DFT results

Q: What does r2SCAN on r2SCAN+rVV10 geometries give for the adsorbed product of the step O-H* + O-Si(nPr)Cl2* → (O)2Si(nPr)Cl* + HCl (earlier: Si(nPr)Cl3 binds at O-H and loses Cl as HCl) on am-SiO2 with a surface OH concentration of 4.1 per nm² (areal coverage of 0.69 per square nanometer) (remark: one small patch, and a learned potential made the glass; the surface is metastable, as it has a lower form; the product may have lower forms)?
A: The change in vacuum level on adsorption (after minus before) is -0.17 eV.

Task: estimate the r2SCAN+rVV10//rev-vdW-DF2 result for CHCHCCH* → C2H2* + CHC* on Mo(110) (remark: the same calculation in rev-vdW-DF2 missed its lab check).
Answer: transition-state energy relative to the adsorbed reactant 0.40 eV

Task: estimate the r²SCAN result for B on Ga's site in α-Ga2O3 (R-3c) (neutral, B relaxed off the site).
Answer: interatomic distance from B to each of its 3 nearest O among the neighbours of B and of its original site 1.41 Å, k_stretch(B–O) for the 3 nearest O neighbouring B or its starting site 16.6 eV/Å², B–O distance (4th to 6th nearest O among the neighbors of B and of its initial site) 2.86 Å and stretching constant k(B–O) for the 4th–6th nearest O among atoms neighboring B or its starting site -1.0 eV/Å²

Task: estimate the ωB97M-V//ωB97X-D3(BJ) result for the gas-phase dissociation SeCl(OMe)⁺ → Se(OMe)⁺ + Cl (remark: not checked against measurements).
Answer: E_diss at 0 K 2.69 eV